Computed values

amorphous InGaZnO4, Zn atom (bonded to 4 O; 2.41 Å from the defect) at an O vacancy holding one H (charge +1; as H on metal; the missing O was bonded to 1 In, 1 Ga and 1 Zn; nearest metals In at 1.9 Å, Ga at 2.3 Å, Zn at 2.4 Å, In at 2.8 Å and In at 3.4 Å)
functional: HSE06 on r2SCAN geometries
remark: such values missed their lab check; a learned potential made the glass
⁶⁷Zn quadrupole coupling constant (C_Q): 34.7 MHz